r2SCAN+rVV10 predicts that Ta(OEt)5 adsorbed on α-cristobalite SiO2(101) with 4.9 single silanols per nm² (coverage 0.61 per nm², intact) has a net Bader charge on the adsorbate of 0.08 e and a vacuum level shift on adsorption of -0.50 eV.

rev-vdW-DF2 gives CH3CH(O)CHN(CH2)CH2 adsorbed on the (111) facet of NiSi2 with Si as the terminating layer a net Bader charge on the adsorbate of -2.05 e, a work function change on adsorption (one adsorbate per 1.15 nm²) of -0.68 eV and a highest harmonic wavenumber of the adsorbate of 3035 cm-1.

rev-vdW-DF2 predicts that CH3CC adsorbed on Ru(10-11) has a net Bader charge on the adsorbate of -0.64 e, a work function change on adsorption (one adsorbate per 0.93 nm²) of -0.42 eV and a highest harmonic wavenumber of the adsorbate of 3020 cm-1.

rev-vdW-DF2 gives SiHBr2 adsorbed on Si-terminated ZrSi2(021) (axes c < a < b) a net Bader charge on the adsorbate of -0.41 e, a work function change on adsorption (one adsorbate per 0.92 nm²) of 0.00 eV and a highest harmonic wavenumber of the adsorbate of 1738 cm-1.

rev-vdW-DF2 predicts that atomic O adsorbed on Al-terminated γ-TiAl(110) has a net Bader charge on the adsorbate of -1.62 e, a work function change on adsorption (one adsorbate per 1.37 nm²) of -0.06 eV and a highest harmonic wavenumber of the adsorbate of 405 cm-1.

r2SCAN+rVV10 predicts that H2Se adsorbed on hydroxylated m-ZrO2(-111), 4.5 bridging OH nm⁻² (coverage 0.75 per nm², intact) (remark: at best metastable, as a reacted form is lower in r2SCAN+rVV10) has a net Bader charge on the adsorbate of 0.03 e and a vacuum level shift on adsorption of -0.04 eV.

rev-vdW-DF2 predicts that CH2CH adsorbed on Ir(211) has a net Bader charge on the adsorbate of -0.20 e, a work function change on adsorption (one adsorbate per 1.09 nm²) of -0.32 eV and a highest harmonic wavenumber of the adsorbate of 3086 cm-1.

rev-vdW-DF2 gives CH3CNCH3 adsorbed on Si-terminated MnP-type RhSi(011) (axes b < a < c) a net Bader charge on the adsorbate of -0.47 e, a work function change on adsorption (one adsorbate per 1.58 nm²) of -0.69 eV and a highest harmonic wavenumber of the adsorbate of 3036 cm-1.

rev-vdW-DF2 gives Ta(CH2) adsorbed on the (110) facet of Al3Ta with Al as the terminating layer a net Bader charge on the adsorbate of -0.82 e, a work function change on adsorption (one adsorbate per 1.4 nm²) of 0.04 eV and a highest harmonic wavenumber of the adsorbate of 3024 cm-1.

rev-vdW-DF2 predicts that Ti(CH3CH(CH3)O)3(NH3) adsorbed on N/Ti-terminated TiN(100) has a net Bader charge on the adsorbate of -0.28 e, a work function change on adsorption (one adsorbate per 1.34 nm²) of -1.03 eV and a highest harmonic wavenumber of the adsorbate of 3377 cm-1.

r2SCAN+rVV10 predicts that HfCp2Me2 adsorbed on amorphous Al2O3 with 7.2 OH per nm² (coverage 0.90 per nm², intact) (remark: one small patch, and a learned potential made the glass; the surface is metastable, as it has a lower form) has a net Bader charge on the adsorbate of 0.01 e and a vacuum level shift on adsorption of 0.06 eV.

rev-vdW-DF2 predicts that SiHI adsorbed on the Cu (111) facet has a net Bader charge on the adsorbate of 0.07 e, a work function change on adsorption (one adsorbate per 0.9 nm²) of -0.20 eV and a highest harmonic wavenumber of the adsorbate of 2083 cm-1.

r2SCAN+rVV10 gives H2S adsorbed on bare InAs(110) (coverage 0.64 per nm², intact) a net Bader charge on the adsorbate of 0.03 e and a vacuum level shift on adsorption of -0.11 eV.

r2SCAN+rVV10 gives MeNH2 adsorbed on bare W(110) (coverage 0.88 per nm², intact) a net Bader charge on the adsorbate of 0.05 e and a work function change on adsorption of -0.88 eV.

r2SCAN+rVV10 gives atomic N adsorbed on bare Si0.5Ge0.5(100), with buckled dimers (p(2×2)) (coverage 0.82 per nm²) (remark: the gap nearly closes, so it's sensitive to the cell and method; one random arrangement of the alloy; a bond of the surface opens) a net Bader charge on the adsorbate of -2.43 e, a vacuum level shift on adsorption of 0.01 eV and a magnitude of the adsorbate's Hirshfeld spin moment of 0.05 μB.

r2SCAN+rVV10 predicts that H2O adsorbed on the clean Ag(111) surface (coverage 0.87 per nm², intact) has a net Bader charge on the adsorbate of 0.00 e and a work function change on adsorption of -0.28 eV.